Computed values

Task: estimate the MACE-MPA-0 (machine-learned potential) result for rutile GeO2 (+1.5% biaxial strain in the (110) plane) (remark: without LO-TO splitting).
Answer: highest optical phonon frequency at Γ 753 1/cm
Measurements on unstrained GeO2 (rutile, P42/mnm) find a highest zone-centre phonon of 870 cm⁻¹ (single crystal, B2g, Raman).